Calculated properties

clean Ru(0001) vs. AlN(0001) with 75% of the surface Al atoms terminated by NH2 and 25% by NH3, initial uptake of tricarbonyl(trimethylenemethane)ruthenium with no inhibitor, p_precursor = 10 Pa by transition-state theory on r2SCAN+rVV10 (no better than guessing on published processes) (remark: this method missed its lab check on sticking probabilities; first steps on ideal surfaces, not a film's selectivity; this approach missed its lab check on selectivity; uptake on AlN may be too low; uptake on Ru(0001) may be too high) → log10 of the uptake rate on Ru(0001) over that on AlN (150 °C) 19.8, log10 of the uptake rate on Ru(0001) over that on AlN (250 °C) 16.8, log10 of the uptake rate on Ru(0001) over that on AlN (350 °C) 14.6